DFT results

At the r2SCAN level, ZnLa5BaS5 in P4/nmm, tetragonal shows a density of 5.34 g/cm³, an energy above competing phases of 55 meV/atom, a cohesive energy of 5.19 eV/atom and a states at Fermi level of 0.39 per eV per atom.
At the r2SCAN+rVV10 level, Ac2YBaSbTe3 in P4/mmm, tetragonal shows a density of 6.72 g/cm³, an energy above competing phases of 67 meV/atom, a cohesive energy of 4.78 eV/atom and a states at Fermi level of 0.36 per eV per atom.
According to r2SCAN, ZnNiLi2Sb2 in F-43m, cubic has a density of 5.73 g/cm³, an energy above competing phases of 74 meV/atom, a cohesive energy of 2.79 eV/atom and a states at Fermi level of 0.41 per eV per atom.
At the r2SCAN level, face-centered cubic Ir shows a density of 22.47 g/cm³, an energy above competing phases of 0 meV/atom, a cohesive energy of 7.12 eV/atom and a states at Fermi level of 0.87 per eV per atom. As measured, it has a density of 22.42 g/cm³ (fcc, 293 K) and a cohesive energy of 6.93 eV per atom (fcc, 0 K).
According to r2SCAN, Ru16B16H in P-6m2 (no spin) has a density of 9.16 g/cm³, a cohesive energy of 6.27 eV/atom and a states at Fermi level of 0.726 per eV per atom.
At the r2SCAN+U level, NiZnNa2O4 in P2/c, monoclinic shows a density of 4.84 g/cm³ and an energy above competing phases of -5 meV/atom.
At the r2SCAN+rVV10 level, Mg6AsPN2 in R32, rhombohedral shows a density of 3.19 g/cm³, an energy above competing phases of 3 meV/atom and a cohesive energy of 3.62 eV/atom.
At the r2SCAN level, Ni5BaGe3 in Cmcm, orthorhombic shows a density of 7.72 g/cm³, an energy above competing phases of 2 meV/atom, a cohesive energy of 4.49 eV/atom and a states at Fermi level of 0.50 per eV per atom.
According to r2SCAN, SnPtPa in F-43m, cubic has a density of 12.15 g/cm³, an energy above competing phases of -8 meV/atom, a cohesive energy of 5.97 eV/atom and a states at Fermi level of 0.36 per eV per atom.
According to r2SCAN, MgB12C2 in Imma, orthorhombic has a density of 2.72 g/cm³, an energy above competing phases of -37 meV/atom and a cohesive energy of 6.28 eV/atom.
According to r2SCAN, Ti6Mg22O27 in P-1, triclinic has a density of 3.98 g/cm³, an energy above competing phases of 39 meV/atom and a cohesive energy of 5.45 eV/atom.
According to r2SCAN, HgSn6As2 in Fd-3m has a density of 5.77 g/cm³, an energy above competing phases of 62 meV/atom and a cohesive energy of 2.84 eV/atom.
According to r2SCAN, Ir2CuO6 in P321, trigonal has a density of 9.95 g/cm³, an energy above competing phases of 66 meV/atom, a cohesive energy of 4.68 eV/atom and a states at Fermi level of 0.59 per eV per atom.
At the r2SCAN level, CaCu5-type Cu5Sr in P6/mmm, hexagonal shows a density of 7.16 g/cm³, an energy above competing phases of 0 meV/atom, a cohesive energy of 3.59 eV/atom and a states at Fermi level of 0.47 per eV per atom.
At the r2SCAN+rVV10 level, Ba3O2Te in I4/mmm shows a density of 5.54 g/cm³, an energy above competing phases of 33 meV/atom and a cohesive energy of 5.05 eV/atom.
At the r2SCAN+rVV10 level, InZn3LiS5 in P1, triclinic shows a density of 3.88 g/cm³, an energy above competing phases of 13 meV/atom and a cohesive energy of 3.49 eV/atom.
According to r2SCAN, Sn3CaF12 in P1, triclinic has a density of 3.86 g/cm³, an energy above competing phases of 16 meV/atom and a cohesive energy of 4.35 eV/atom.
At the r2SCAN+rVV10 level, In2RbCsTe4 in P4/nbm, tetragonal shows a density of 5.31 g/cm³, an energy above competing phases of 3 meV/atom and a cohesive energy of 3.02 eV/atom.
At the r2SCAN level, KThPt4 in R32 shows a density of 12.25 g/cm³, an energy above competing phases of 32 meV/atom, a cohesive energy of 5.74 eV/atom and a states at Fermi level of 0.41 per eV per atom.
According to r2SCAN, BiGa12As11 in P3m1, trigonal has a density of 5.52 g/cm³, an energy above competing phases of 20 meV/atom and a cohesive energy of 3.23 eV/atom.
At the r2SCAN level, Rh4CaSr in P-3m1, trigonal shows a density of 8.18 g/cm³, an energy above competing phases of 11 meV/atom, a cohesive energy of 4.62 eV/atom and a states at Fermi level of 0.67 per eV per atom.
According to r2SCAN, In3CdMgCu3Si4S16 in P-4, tetragonal has a density of 3.45 g/cm³, an energy above competing phases of 10 meV/atom and a cohesive energy of 3.91 eV/atom.
At the r2SCAN+U level, Ni3O4 in Cmmm, orthorhombic shows a density of 5.75 g/cm³ and an energy above competing phases of 10 meV/atom.
At the r2SCAN level, ReGaAl in I4mm shows a density of 10.88 g/cm³, a cohesive energy of 4.78 eV/atom and a states at Fermi level of 0.407 per eV per atom.
At the r2SCAN+rVV10 level, Al2ZnV2C in P63/mmc, hexagonal shows a density of 4.95 g/cm³, a cohesive energy of 4.79 eV/atom and a states at Fermi level of 0.784 per eV per atom.
At the r2SCAN level, cubic double perovskite AlSr2SbO6 shows a density of 5.94 g/cm³, an energy above competing phases of -28 meV/atom and a cohesive energy of 5.46 eV/atom.
According to r2SCAN, NiCo5 in P-62m, hexagonal has a density of 9.23 g/cm³, an energy above competing phases of 23 meV/atom, a cohesive energy of 4.71 eV/atom and a states at Fermi level of 0.84 per eV per atom.
According to r2SCAN, BaCa7Mn15BeP16 in P3m1 has a density of 3.67 g/cm³ and an energy above competing phases of 36 meV/atom.
At the r2SCAN level, NiCoO2 in C2/m shows a density of 6.48 g/cm³, an energy above competing phases of 103 meV/atom and a cohesive energy of 4.85 eV/atom.
At the HSE06 level, xenotime-type HoAsO4 shows a density of 6.51 g/cm³ and an energy above competing phases of -296 meV/atom.
At the r2SCAN level, GaNd5Ge2O13 in P21/m, monoclinic shows a density of 6.39 g/cm³ and an energy above competing phases of 10 meV/atom.
According to PBEsol, Cs2Zr9C6Bi2Te2 in R-3, rhombohedral has a density of 6.69 g/cm³, an energy above competing phases of 64 meV/atom and a states at Fermi level of 0.48 per eV per atom.